crystal & symmetry & system & functional & remark & result \\
\hline
Ti6ZnBi & Pm-3 & Pb substituting for Bi, 1 in 4 & rev-vdW-DF2 & doubtful: it includes the strain energy of another functional's geometry & substitution energy E$_{sub}$ 0.14 eV \\
HfCr$_{3}$C$_{2}$N$_{2}$ & P-1 & - & hybrid DFT (HSE06) & - & near-Fermi-level density of states (DOS, window half-width ≈ 0.4 eV) 0.212 states/eV per atom \\
Ga$_{7}$BAs$_{4}$Sb$_{4}$ & Amm2 & Fe-for-Ga substitution (Fe$_\text{Ga}$) (site 3 of 5), sublattice concentration 1/14 & SevenNet-0+D3(BJ) (machine-learned potential) & - & substitution energy E$_{sub}$ 1.20 eV \\
ScPd$_{5}$Ag$_{2}$(100) slab & I4/mmm & slab thickness = 4.0 Å & WC & - & work function 4.51 eV \\